First-principles data

With ωB97M(2) with measured sublimation enthalpies and rev-vdW-DF2's formation energy of the solid, we obtain for the net deposition reaction MoF5 (g) + 13⁄8 Si2H6 (g) -> MoSi2 (s) + 5⁄4 SiF4 (g) + 39⁄8 H2 (g) (remark: the same calculation in ωB97M-V missed its lab check) a reaction enthalpy at 298 K of -9.22 eV.
Calculations on F atom adsorbed on Mo(110) at an I precoverage of 6.2 nm⁻² (simulation cell of 1.12 nm² in the surface plane) with rev-vdW-DF2 yield a net Bader charge of the adsorbate of -0.72 e, a work-function difference between the surface with and without the adsorbate of 0.04 eV and a largest harmonic frequency of the adsorbed species of 391 cm^-1.